Calculated properties

r²SCAN gives orthorhombic ErZn2 (1 0 1) (Imma, no. 74) (2 Zn termination above Er) a surface energy of 1.6 J/m2.
r²SCAN predicts that C14 Laves phase ScRe2 (10-10) (Sc2Re termination above 2 Re) has a surface energy of 2.7 J/m2.
r²SCAN gives tetragonal ErPt2Si2 (1 0 1) (I4/mmm, no. 139) (half a plane of Er termination above Pt) a surface energy of 1.4 J/m2.
r²SCAN predicts that orthorhombic FeB2 (0 1 0) (Pnma, no. 62) (B termination above Fe) has a surface energy of 3.9 J/m2.
r²SCAN+rVV10 gives tetragonal La2Bi (0 0 1) (I4/mmm, no. 139) (La termination above Bi) a surface energy of 0.8 J/m2.
r²SCAN predicts that the (001) surface of La2CuS4 (P21/c) (ending in S over La) has a surface energy of 0.8 J/m2.
r²SCAN gives the (001) surface of Dy2Cu(SO4)2(TeO3)2 (P-1) (ending in Dy over O) a surface energy of 0.7 J/m2.
r²SCAN predicts that the (20-1) surface of Ba2Pd2Ga3 (C2/m) (ending in Ba over Ga) has a surface energy of 0.7 J/m2.
r²SCAN+rVV10 gives orthorhombic Rb2SiAs2 (0 1 0) (Ibam, no. 72) (Rb termination above As) a surface energy of 0.2 J/m2.
r²SCAN gives tetragonal Ru3Si (1 0 0) (P4/mmm, no. 123) (half a plane of Ru termination above RuSi) a surface energy of 2.8 J/m2.
r²SCAN predicts that orthorhombic La2BiCuS5 (1 0 1) (Pnma, no. 62) (LaS termination above Bi) has a surface energy of 0.6 J/m2.
r²SCAN gives monoclinic AgAlSeS (0 1 0) (Cc, no. 9) (AgSe termination above Al) a surface energy of 0.5 J/m2.
r²SCAN gives cubic PuSn3 (1 1 1) (Pm-3m, no. 221) (PuSn3 termination above PuSn3) a surface energy of 0.6 J/m2.
r²SCAN predicts that tetragonal Sr3Sn2O7 (1 0 0) (I4/mmm, no. 139) (Sr3Sn2O7 termination above Sr3Sn2O7) has a surface energy of 1.1 J/m2.
r²SCAN gives the (001) surface of Cu2HgSnS4 (I-42m) (ending in half a plane of Cu over 2 S) a surface energy of 0.3 J/m2.
r²SCAN predicts that the (102) surface of chalcopyrite AgInS2 (I-42d) (ending in AgInS2 over AgInS2) has a surface energy of 0.5 J/m2.
r²SCAN+U predicts that tetragonal FeV2O4 (1 1 0) (I41/a, no. 88) (half a plane of Fe termination above V2O4) has a surface energy of 1.4 J/m2.
r²SCAN gives the (1 1 0) surface of polydymite (Ni3S4) (half a plane of S termination above half a plane of Ni, half a plane of S and Ni2S2) a surface energy of 0.9 J/m2.
r²SCAN predicts that orthorhombic Sr2Rh4PtB4 (0 0 1) (Fmmm, no. 69) (half a plane of Rh termination above Sr) has a surface energy of 2.1 J/m2.
r²SCAN predicts that the (103) surface of LaPd2Al2 (P4/nmm) (ending in PdAl over PdAl and 2 La) has a surface energy of 1.2 J/m2.
r²SCAN gives orthorhombic HfCoSi (0 0 1) (Pnma, no. 62) (Co termination above Si) a surface energy of 2.5 J/m2.
r²SCAN predicts that monoclinic CsLa(SO4)2 (1 0 -2) (P21/c, no. 14) (O termination above O, O and SO) has a surface energy of 0.3 J/m2.
r²SCAN gives orthorhombic MnFe2B4 (1 1 2) (Immm, no. 71) (B termination above FeB) a surface energy of 2.0 J/m2.
r²SCAN gives orthorhombic LaCuZr2N4 (1 3 0) (Cmcm, no. 63) (half a plane of Cu termination above LaN) a surface energy of 1.1 J/m2.
r²SCAN predicts that orthorhombic ScZr2N2 (0 1 1) (Immm, no. 71) (Zr termination above N) has a surface energy of 2.1 J/m2.
r²SCAN+rVV10 predicts that orthorhombic Cs2Bi2MnS5 (1 0 1) (Pnma, no. 62) (S termination above Mn) has a surface energy of 0.5 J/m2.
r²SCAN predicts that rhombohedral Ti5C4O (10-110) (R-3m, no. 166) (Ti5C4O termination above Ti5C4O) has a surface energy of 1.6 J/m2.
r²SCAN predicts that black ZnP2 (1 0 0) (Zn termination above P) has a surface energy of 0.6 J/m2.
r²SCAN gives MnP-type FeP (1 0 1) (Pnma, no. 62) (P termination above P and 2 Fe) a surface energy of 1.8 J/m2.
r²SCAN predicts that orthorhombic Y6MgIn5 (0 0 1) (Cmmm, no. 65) (half a plane of MgIn2 termination above 3 Y) has a surface energy of 1.1 J/m2.
r²SCAN+U gives orthorhombic CsCoCl3·2H2O (0 0 1) (Pcca, no. 54) (2 H termination above 2 Cl) a surface energy of 0.1 J/m2.
r²SCAN gives the (0 0 1) surface of pseudolyonsite (Cu3V2O8) (O (out of VO) termination above O, V (out of VO) and Cu) a surface energy of 0.8 J/m2.